Calculated properties

crystal  symmetry  case  functional  remark  result
amorphous Ga-Zn oxide (Ga:Zn = 5:1)  -  interstitial H (charge -1)  DFT (r2SCAN)  not checked against measurements; a learned potential made the glass; with the core hole its sign may differ; some sites include a lasting rearrangement of the glass; most sites probably have a lower form  scatter (1σ) of the initial-state O 1s binding-energy shift (among 32 sites, each averaged over the O within 4 Å of the defect, relative to the same atoms without it) 0.11 eV
amorphous In-Ga-O with In:Ga = 1:5  -  O atom (neighbours Ga at 1.86 Å (which has 4 O), Ga at 2.00 Å (5 O), Ga at 2.05 Å (5 O), In at 2.42 Å (6 O); 2.88 Å from the defect) at interstitial H (charge -1; as H on metal; nearest metals Ga at 1.9 Å, In at 1.9 Å, Ga at 3.0 Å, Ga at 3.2 Å and Ga at 3.5 Å)  HSE06 ΔSCF on r2SCAN geometries  not checked against measurements; a learned potential made the glass; usually not the lowest form at this charge; without the cell's charged background, about 0.2 eV higher per unit of positive charge  core-level O 1s binding-energy shift (relative to its element's mean in the defect-free film) 0.54 eV
HCHO adsorbed on Mo(110) precovered with 1.1 PhMe per nm²  -  1.75 nm² cell  optB88-vdW//rev-vdW-DF2  the same calculation in rev-vdW-DF2 missed its lab check on clean surfaces  adsorption energy (negative if bound) -2.35 eV
amorphous SiO2 with 4.1 OH per nm²  -  band of the antisymmetric C-H stretch of CH2 bonded to C and Si (mixed with the C-H stretch of CH2 bonded to two C; one mode per cell) at the reacting site before the step O-H* + O-Si(nPr)Cl2* → (O)2Si(nPr)Cl* + HCl (earlier: Si(nPr)Cl3 binds at O-H and loses Cl as HCl), 1.5 nm² cell  DFT (PBEsol)  such values missed their lab check in r2SCAN+rVV10; one small patch, and a learned potential made the glass  harmonic wavenumber 2971 cm-1
AlV$_{2}$C  P6$_{3}$/mmc, #194  Mo interstitial  PBEsol on r2SCAN geometries  not checked against measurements; it pushes an atom of Al off its site  solution energy (against bulk Mo) 4.53 eV
ferroelectric orthorhombic HfO$_{2}$  -  H–Ti defect pair (H$_\text{i}$–Ti$_\text{Hf}$), charge -2, spin 1/2, about C1 symmetry, nucleus: Hf with 7 O at 2.05 to 2.29 Å, 3.39 Å from the atom with the most spin  r2SCAN on HSE06 geometries  hardly checked against measurements for such a metal; the electron may be partly the host's own; the isotropic part lacks core polarization  isotropic ¹⁷⁷Hf hyperfine coupling a 5.49 MHz; axial ¹⁷⁷Hf hyperfine coupling b (A∥ = a + 2b) 0.17 MHz
the gas-phase reaction Mn(SiH3)(CO)5 → Mn(SiH3)(CO)4 + CO  -  -  ωB97M-V//PBE0-D3(BJ)  this method missed its lab check  Gibbs energy of reaction at 700 K and 1 bar 54 kJ/mol
CuAl2  I4/mcm  cleavage on the (001) plane, C16 structure, cut between atomic planes 1.20 Å apart, with Cu outermost on one side and Al on the other  PBEsol on rescaled r2SCAN geometries  not checked against measurements  relaxed work of separation (both faces together, in the 1×1 cell) 3.04 J/m²; rigid work of separation (both faces together, unrelaxed) 3.29 J/m²; peak traction (in rigid separation, estimated at r2SCAN's peak opening) 18.2 GPa
wurtzite AlN  P63mc  Mg on Al's site next to a vacancy of Al, charge 0, spin 1, about Cs symmetry, nucleus: Al with 4 N at 1.85 to 1.90 Å, 4.65 Å from the atom with the most spin, mean of 2 alike  r2SCAN on HSE06 geometries  the ground state is unsure; may be spin-contaminated  quadrupole coupling eQVzz/h of ²⁷Al 3.29 MHz; net spin on the atom (in its Voronoi cell) -0.001 electrons
amorphous Ga-Zn oxide (Ga:Zn = 1:1)  -  Zn atom (bonded to 4 O and 1 H; to 4 O without the defect; 2.09 Å from the defect) at interstitial H (charge -1; as H on metal; nearest metals Ga at 1.6 Å, Zn at 2.1 Å, Ga at 2.9 Å, Zn at 3.0 Å and Zn at 3.3 Å)  LAK on r2SCAN geometries  such values missed their lab check; a learned potential made the glass; usually not the lowest form at this charge  quadrupole coupling C_Q of ⁶⁷Zn -21.7 MHz
In-Ga-Zn oxide (amorphous, 5:1:3 metal atomic ratio)  -  O atom (neighbours Ga at 1.88 Å (which has 4 O), Zn at 1.89 Å (3 O), Zn at 1.93 Å (4 O); 2.51 Å from the defect) at an O vacancy holding one H (charge -1; as H on metal; the missing O was bonded to 2 In and 2 Zn; nearest metals In at 1.7 Å, In at 2.0 Å, Zn at 2.3 Å, Zn at 2.9 Å and Ga at 3.6 Å)  HSE06 ΔSCF on r2SCAN geometries  not checked against measurements; a learned potential made the glass; it may ionize in a larger cell; metals trap two of the electrons, and in HSE06 such forms are almost never as stable as charge +1; without the cell's charged background, about 0.2 eV higher per unit of positive charge  core-level O 1s binding-energy shift (relative to its element's mean in the defect-free film) -0.28 eV
CH$_{3}$CH$_{2}$CH$_{2}$CH$_{2}$ adsorbed on the Si-terminated HfSi(210) surface (b < c < a)  -  -  rev-vdW-DF2  this method missed its lab check  formation energy (against CH4(g) and H2(g)) 2.16 eV
a bilayer of PtSSe (Se-Pt-S from the bottom) on PtSe2 in AbC BcA stacking  -  sites lettered from the bottom, anions in capitals, strained to a common lattice  HSE06 on r2SCAN+rVV10 geometries  not checked against measurements  valence band maximum relative to the vacuum above (at 0.24 of the way from Γ to K) -6.577 eV; share of the valence band maximum on layer 1 from the bottom 56 %; share of the valence band maximum on layer 2 from the bottom 44 %; conduction band minimum relative to the vacuum above (at 0.72 of the way from Γ to K) -5.020 eV; share of the conduction band minimum on layer 1 from the bottom 71 %; share of the conduction band minimum on layer 2 from the bottom 29 %
TiZrPb$_{2}$O$_{6}$  R3m, #160  Au substitutional on Zr, chemical potentials referenced to the elemental phases  rev-vdW-DF2 with HSE06 band edges  not checked against measurements  formation energy with Fermi level in mid gap 9.32 eV; most stable charge with Fermi level in mid gap -3 e
gas-phase proton-transfer reaction BBr$_{2}$F + HF → BBrF$_{2}$ + HBr  -  -  transition-state theory with Eckart tunneling on PW6B95-D3(BJ)//ωB97X-D3(BJ)  the same calculation in ωB97M-V missed its lab check on rates  log10 of the rate constant in cm³ molecule⁻¹ s⁻¹ (100 °C, high-pressure limit) -19.4; log10 of the rate constant in cm³ molecule⁻¹ s⁻¹ (200 °C, high-pressure limit) -18.1; log10 of the rate constant in cm³ molecule⁻¹ s⁻¹ (300 °C, high-pressure limit) -17.1; log10 of the rate constant in cm³ molecule⁻¹ s⁻¹ (400 °C, high-pressure limit) -16.4
β-Si3N4(0001) with 6.0 NH2 and 6.0 NH per nm²  -  band of the N-H stretch of weakly hydrogen-bonded NH bonded to two Si (one mode per cell) at the reacting site after the step N-H* + SiHCl3 → N-SiHCl2* + HCl, 1.5 nm² cell  rev-vdW-DF2  not checked against measurements; the product may have lower forms  infrared intensity (per cell, field normal to the surface) 13 km/mol
monoclinic Ga$_{2}$O$_{3}$  -  vacancy–Ca defect pair (V$_\text{Ga}$–Ca$_\text{Ga}$), at Ga sites with 4 O neighbors (average 1.84 Å) and 6 O neighbors (average 2.00 Å), spin moment 2 μB in the 0 charge state and 1 μB in the -1 charge state  HISS + one-dimensional multiphonon theory with HSE06 coupling  the same atoms are lower as another defect; the host also self-traps holes; from an extrapolated curve; depends on where the coupling is taken; such values missed their lab check badly, and real capture can be far faster  direct multiphonon capture cross-section at 300 K (hole capture at charge -1) 1.8e-15 cm²
Mo(HCl)(NH$_{2}$)Cl$_{4}$_ads → Mo(NH$_{2}$)Cl$_{4}$_ads + HCl_ads on Mo$_{2}$N(001) (β phase, Mo/N surface termination)  -  -  rev-vdW-DF2  this method missed its lab check  activation barrier from the adsorbed reactant 0.04 eV
gas-phase ligand exchange Rh(hfac)(CO)2 + AlCl3 → RhCl(CO)2 + Al(hfac)Cl2  -  hfac: hexafluoroacetylacetonate  transition-state theory with Eckart tunneling on ωB97M-V//ωB97X-D3(BJ)  not checked against measurements; in ωB97M-V at 300 °C it's limited by collisions, so only an upper bound; overstated, as the saddle lies below the reactants; the pair may be trapped as a complex  log10 of the rate constant in cm³ molecule⁻¹ s⁻¹ (100 °C, high-pressure limit) -9.7; log10 of the rate constant in cm³ molecule⁻¹ s⁻¹ (200 °C, high-pressure limit) -9.6; log10 of the rate constant in cm³ molecule⁻¹ s⁻¹ (300 °C, high-pressure limit) -9.6; log10 of the rate constant in cm³ molecule⁻¹ s⁻¹ (400 °C, high-pressure limit) -10.0
clean Pd(100)  -  recoil ejection of Pd from the surface, Pd PKA (outermost, 8 Pd–Pd bonds to the surface), E$_{PKA}$ = 5.426 eV at 0° to the outward normal, 1.21 nm² cell, 0 K, 1 trajectory  r2SCAN molecular dynamics  -  gain in potential energy (at 16.84 fs) 0.44 eV; gain in potential energy (at 35.42 fs) 1.20 eV; gain in potential energy (at 52.36 fs) 1.90 eV; gain in potential energy (at 75.34 fs) 2.80 eV; gain in potential energy (at 102.78 fs) 3.63 eV; gain in potential energy (at 130.54 fs) 4.18 eV
hydrogen interstitial defect in amorphous In-Si-Zn oxide of metal composition In:Si:Zn = 3:1:2  -  145-atom cell, configuration 6  HSE06 (relaxed in HSE06)  a learned potential made the glass; the activation energy is too high, to judge by measurements on In-Ga-Zn oxides  long-range migration barrier from the deepest site (charge +1) 1.15 eV
gaseous Ru(Me-amd)2(CO)2  -  name: dicarbonylbis(N,N'-dimethylacetamidinato)ruthenium  G0W0@ωB97X-D3(BJ)//ωB97X-D3(BJ)  not checked against measurements  binding energy of occupied level 25 (counted from the highest, with levels of like energy grouped) 26.2 eV; binding energy of occupied level 26 (counted from the highest, with levels of like energy grouped) 28.8 eV; binding energy of occupied level 27 (counted from the highest, with levels of like energy grouped) 33.8 eV
alpha-Al2O3  R-3c  Ge on Al's site next to a vacancy of O, net spin 1 μB at charge +2 and 0 μB at charge +1  DD-r2SCAN  one charge is never the lowest (negative U); such values missed their lab check  relaxation energy (charge +2, from the geometry of charge +1) 2.06 eV; Huang Rhys factor (charge +2, from the geometry of charge +1) 49; effective phonon energy (charge +2, along the +2/+1 configuration coordinate) 37 meV; relaxation energy (charge +1, from the geometry of charge +2) 1.90 eV; Huang Rhys factor (charge +1, from the geometry of charge +2) 55; effective phonon energy (charge +1, along the +2/+1 configuration coordinate) 29 meV
amorphous Al$_{2}$O$_{3}$ film on amorphous InGaZnO$_{4}$  -  Ga atom (bonded to 5 O at 1.86 to 2.00 Å; 2.7 Å from the defect's centre; 0.8 Å into the amorphous InGaZnO4 from the interface) at an O vacancy with added S (charge +6; 2.3 Å into the amorphous InGaZnO4 from the interface) in a stack  hybrid DFT (HSE06)  one small model of the interface; includes a wider rearrangement of the stack; an unsure alignment; atoms move off their sites; the passivant doesn't stay bonded at the defect  intrinsic-atomic-orbital (IAO) charge of Ga (ground state) 1.13 e
O vacancy near the interface of SiO$_{2}$ on polar Al$_{0.25}$Ga$_{0.75}$N surfaces  -  interface 2 between Al$_{0.25}$Ga$_{0.75}$N (N face, (000$\bar{1}$)) and amorphous SiO$_{2}$, 2.7 Å into the SiO$_{2}$, 2 Si nearest neighbours  hybrid DFT (HSE06)  one site in one model  net spin moment (charge state +2) 0.00 μB; shortest distance across the vacancy, Si-Si (charge state +2) 4.63 Å
β-ZrF4(-111)  -  ligand transfer F* + AlCl(CH3)2 → CH3* + AlFCl(CH3), which hands CH3 to a top Zr atom (originally bonded to 6 F), 1.80 nm² cell  HSE06-D3(BJ)//r2SCAN+rVV10  not checked against measurements  energy of the most strongly bound state found (relative to the separated reactants) -1.59 eV; reaction energy (from the most strongly bound state found to the separated products) 2.09 eV
CHOH adsorbed on the MeCp-precovered Ru(0001) surface (1.9 MeCp/nm²)  -  surface cell area 1.59 nm²  r2SCAN+rVV10//rev-vdW-DF2  the same calculation in rev-vdW-DF2 missed its lab check on clean surfaces; an adsorbed state may be short-lived; the clean surface's cell may differ in width  change in adsorption energy from the clean surface (positive if weaker) 0.08 eV
RuSi  Pm$\bar{3}$m, #221  Zn substitutional on Si  RPBE on r2SCAN geometries  not checked against measurements; may not be converged with the cell's size  solution energy (against bulk Zn and bulk Si) 0.33 eV
rock-salt MgO  -  Sc–B defect pair (Sc$_\text{Mg}$–B$_\text{Mg}$), global-minimum configuration found for each charge state  DD-r2SCAN  not checked against measurements  relaxation volume (charge +2, Fermi level at the valence band top) 7.8 Å³; relaxation volume (charge +2, Fermi level at the conduction band bottom) 28.5 Å³; slope of the formation energy with tensile biaxial strain in the (001) plane (charge +2, Fermi level at the valence band top, minimum over orientations) -128 meV/%; slope of the formation energy with tensile biaxial strain in the (001) plane (charge +2, Fermi level at the valence band top, maximum over orientations) -113 meV/%; slope of the formation energy with tensile strain under uniaxial stress along [110] (charge +2, Fermi level at the valence band top, minimum over orientations) -84 meV/%; slope of the formation energy with tensile strain under uniaxial stress along [110] (charge +2, Fermi level at the valence band top, maximum over orientations) -35 meV/%
zinc-blende GaP  F$\bar{4}$3m, #216  Si substitutional on P, 0 charge state, S = 1/2, symmetry close to Cs  DD-PBE0 on HSE06 geometries  probably depends on the cell's size; sensitive to the k-mesh  net spin on all the Ga atoms 0.20 electrons; net spin on all the P atoms 0.63 electrons; net spin on all the Si atoms 0.17 electrons
amorphous In-Ga oxide (In:Ga = 3:1)  -  O atom (bonded to 4 In; 2.87 Å from the defect) at interstitial H (charge +1; as a hydroxyl; nearest metals In at 2.7 Å, In at 2.7 Å, In at 2.8 Å, In at 2.9 Å and In at 3.0 Å)  DFT (r2SCAN)  such values missed their lab check; a learned potential made the glass; includes a lasting rearrangement of the glass  quadrupole coupling C_Q of ¹⁷O -3.16 MHz; field-gradient asymmetry η 0.30
the gas-phase protolysis Pt(CH3)3Cp + HBr → Pt(CH3)3Br + CpH  -  -  PBE0-D3(BJ)//ωB97X-D3(BJ)  the same calculation in ωB97M-V missed its lab check on activation energies  activation enthalpy at 298 K (from separated reactants, singlet path) 58.4 kJ/mol